Calculated properties

| Formula | Case | Theory | Remark | Fermi energy measured from the bottom of the conduction band for rigid filling of the undoped host bands with as many electrons [eV] | Density of states at E_F with the host bands unperturbed and E_F shifted to give the same electron concentration [per eV per cm³] |
|---|---|---|---|---|---|
| GaSb:Te (F-43m, N_Te = 2.7×10²⁰ cm⁻³, 1.56% of Sb sites) | ordered neutral dopants, r2SCAN+rVV10 lattice parameters of the pristine host, spin-orbit coupling neglected | TASK on r²SCAN geometries | not checked against measurements | 0.431 | 2e+21 |